{"compound": "C_O-F complex near the a-HfO2/a-InGaZnO4 interface", "system": "within non-crystalline InGaZnO4, 0.9 Å from interface no. 1", "method": "HSE06", "remark": "one site in one model; includes a wider rearrangement of the stack; its depth differs with its charge; an unsure charge correction; not checked against measurements", "detachment energy of fluorine as a free atom when the Fermi level lies at the valence band edge of amorphous InGaZnO4 [eV]": 3.34, "binding energy of F relative to a free F atom (positive if bound), Fermi level at midgap of amorphous InGaZnO4 [eV]": 4.66}
{"compound": "V_O–F complex near the m-HfO2(001)/a-SiO2 interface", "system": "interface 1, 0.2 Å deep in the monoclinic HfO2", "method": "HSE06", "remark": "one site in one model; the defect moves or rebonds away from this site; includes a wider rearrangement of the stack; not checked against measurements", "dissociation energy for release of a free F atom, defect charge q = 0 in both initial and final states [eV]": 5.27}
{"compound": "V_N–F complex near the Si(001)/Si3N4 interface", "system": "within non-crystalline Si3N4, 2.1 Å from interface no. 1", "method": "HISS", "remark": "one site in one model; includes a wider rearrangement of the stack; not checked against measurements", "dissociation energy for release of a free F atom, defect charge q = -1 in both initial and final states [eV]": 6.83}
{"compound": "Ge_3≡Ge• + F near the GeO2/Ge(001) interface", "system": "distance from interface 2 into the Ge: 1.5 Å", "method": "HSE06", "remark": "one site in one model; the site was built around H, so may be tight; a lower structure may be missing; not checked against measurements", "dissociation energy for release of a free F atom, defect charge q = 0 in both initial and final states [eV]": 4.55, "dissociation energy to release a free F atom with the Fermi level at the VBM of Ge (positive if bound) [eV]": 4.55, "fluorine binding energy referenced to the free atom for a Fermi level in the middle of the germanium band gap (positive when bound) [eV]": 4.24, "F binding energy with respect to the isolated atom, Fermi energy at the conduction-band edge of Ge (positive if binding is favourable) [eV]": 3.90}